DFT results

Within r²SCAN+U, clinopyroxene manganese metagermanate (130) is found to have a surface energy σ of 0.85 J m-2.